Calculated properties

[a calculation of effective masses (r2SCAN on HSE06's structure, without spin-orbit coupling)] RbTlH2S2 (I4/m, tetragonal): r2SCAN-calculated average mh* = 1.65 m0, DOS effective mass of electrons mde = 0.36 m0, m*e along the lightest axis = 0.29 m0, electron effective mass in the heaviest direction = 0.41 m0, interband spacing to the next-higher band at the electron band edge = 0.71 eV, hole DOS mass = 2.06 m0
[DFT (r2SCAN)] Ca3Y5P4 (R3m, rhombohedral): ΔHf = -1.18 eV atom⁻¹
[DFT (r2SCAN)] LiEr2Pd6 (Fm-3m, cubic): density = 11.06 g/cc, E_hull (compound itself excluded from the hull) = 66 meV per atom, total DOS at the Fermi energy = 0.16 per eV per atom
[r2SCAN+D4] TiO(SO4) (Cmc2_1, orthorhombic): ΔHf = -2.26 eV atom⁻¹ [measured: TiO(SO4) (phase not stated): formation enthalpy = -1637 kJ/mol (298 K)]
[DFT (r2SCAN)] Co3AlO6 (C2/m, monoclinic): V/N = 9.0 Å^3/atom
[hybrid DFT (HSE06)] RbSrAs (Pnma, orthorhombic): calculated VBM–CBM gap = 1.89 eV
[DFT (r2SCAN)] Nb2SnB (P63/mmc): 300 K resistivity of 8-nm-wide square nanowires calculated with the r²SCAN functional = 31.8 μΩ cm
[r2SCAN+D4] WS2 (P-6m2, hexagonal): DOS effective mass of electrons mde = 3.27 m0, smallest vertical gap to the next band up among states near the conduction band edge = 0.75 eV, m*e along the lightest axis = 0.46 m0, electron effective mass in the heaviest direction = 1.22 m0, interband spacing to the next-higher band at the electron band edge = 0.96 eV, hole DOS mass = 0.91 m0
[linear response in PBEsol] Lu2CuSi3 (Imm2, orthorhombic): electron-phonon coupling strength = 0.30
[r2SCAN+rVV10] BaSr2GaS4Cl (I4/mcm, tetragonal): V/N = 24.4 Å^3/atom
[DFT (r2SCAN)] ThOs2Si2 (I4/mmm): resistivity ρ at 300 K = 22.5 μΩ cm
[DFT (r2SCAN)] Sr3In (Fm-3m, cubic): V/N = 40.0 Å^3/atom
[r2SCAN+rVV10] AsSeI (P2_1/c, monoclinic): calculated Kane energy parameter of the lowest vertical band-to-band transition = 0.56 eV, calculated energy of the absorption threshold above the fundamental gap = 0.11 eV
[r2SCAN+rVV10] YCBr (C2/m): density = 4.67 g/cc, E_hull (compound itself excluded from the hull) = -9 meV per atom, E_coh = 5.82 eV atom⁻¹, total DOS at the Fermi energy = 0.24 per eV per atom
[DFT (r2SCAN)] AuInS2 (R-3m, rhombohedral): G = 16.2 GPa, Young's modulus = 45.1 GPa
[linear response in r2SCAN] BaCd2 (Imma): EPC constant λ calculated with r2SCAN = 0.53
[r2SCAN+rVV10] TeSeO4 (Ima2, orthorhombic): total magnetic moment per atom = 0.00 μ_B/atom
[DFT (r2SCAN)] KTa(PO4)2 (R-3): density = 3.84 g/cc, E_hull (compound itself excluded from the hull) = 8 meV per atom, E_coh = 5.85 eV atom⁻¹
[PBEsol, at 300 K with vibrations] Hf5Si3C (P6_3/mcm, hexagonal): finite-temperature volume V at 300 K (DFT-PBEsol, vibrations included) = 16.30 Å^3/atom
[DFT (r2SCAN)] LiLuSi (P-62m, hexagonal): V/N = 18.7 Å^3/atom
[r2SCAN+rVV10] Cs2CdSnF6 (Fm-3m, cubic): ΔHf = -2.70 eV atom⁻¹
[DFT (r2SCAN)] NaW2O6 (I4/mmm, tetragonal): density = 7.26 g/cc, E_coh = 6.12 eV atom⁻¹, total DOS at the Fermi energy = 0.153 per eV per atom
[r2SCAN+rVV10] HgZnGeSe4 (I-4, tetragonal): V/N = 25.9 Å^3/atom
[Boltzmann equation in PET-MAD, on a structure that the potential relaxed and DFT didn't] Zn2GaTaN4 (Pmn21), temperature: 300: wave-like tunneling fraction of κL at 300 K from the Boltzmann transport equation with a machine learning potential = 0.0 %, four-phonon scattering rate normalized to the total rate for heat-carrying phonons at 300 K (BTE with MLP force constants) = 4 %, Λ50 at 300 K (phonon BTE, MLIP) = 286.6 nm